Computed values

crystal	symmetry	method	remark	net magnetic moment μ [μB/atom]
Ta3Au4	P4/nmm	r²SCAN	-	0.0
cubic In	P4132, no. 213	r2SCAN+rVV10	-	0.0
ThNiSn	F-43m	r²SCAN	-	0.0
cubic In7Pd16Lu6	Fm-3m, no. 225	r²SCAN	-	0.0
monoclinic TiTm2O5	C2/c, no. 15	HSE	4f moments left out	0.0
orthorhombic WCs2S4	Pnma, no. 62	HSE06+D3	-	0.0
orthorhombic Ge2Te2Se	Cmc21, no. 36	r2SCAN+rVV10	-	0.0
rhombohedral Mo6MgO12	R-3, no. 148	r²SCAN	-	0.0
monoclinic ordered Mg0.5Zn0.5BeTe2	P2/m, no. 10	r²SCAN	-	0.0
trigonal Y2NaPS2	P-3m1, no. 164	r²SCAN	-	0.0
hexagonal Mo3B2S9	P-62m, no. 189	r2SCAN+rVV10	-	0.0
orthorhombic Zr6Mg2N9	Cmcm, no. 63	r²SCAN	-	0.0